Computed values

We ran DFT-PBEsol on VFeC in P3m1 (+0.8% axial strain in the [0001] direction) and found that its calculated bandgap energy is 0.00 eV.
We ran rSCAN on inverse perovskite Ba3PbO in Pm-3m and found that its calculated bandgap energy is 0.00 eV.
We ran PBE0@PBE on B2O3 in R-3c and found that its calculated bandgap energy is 7.44 eV. As measured, B2O3 (amorphous) has an optical gap of 7.2 eV (UV absorption edge).
When Zn6SeTe5 in P3m1 (+2% uniaxial deformation along [1-100], cell otherwise fixed) is calculated with DFT-PBE, the calculated bandgap energy is 0.71 eV.